Simulation summary

compound & symmetry & method & result \\
\hline
Mg13Ga16 & I-43m & r2SCAN & mean Bader basin volume (Mg) 7.6 Å³; mean Bader basin volume (Ga) 28.1 Å³ \\
ordered Cs0.6Na0.4I & Immm & r2SCAN+rVV10 & mean Bader basin volume (Cs) 39.9 Å³; mean Bader basin volume (Na) 10.8 Å³; mean Bader basin volume (I) 57.3 Å³ \\
Mg3Ni2In & Fd-3m & r2SCAN & mean Bader basin volume (Mg) 7.9 Å³; mean Bader basin volume (Ni) 28.4 Å³; mean Bader basin volume (In) 21.6 Å³ \\
Y4Al2P & C2/m & r2SCAN & mean Bader basin volume (Y) 19.2 Å³; mean Bader basin volume (Al) 37.0 Å³; mean Bader basin volume (P) 31.4 Å³ \\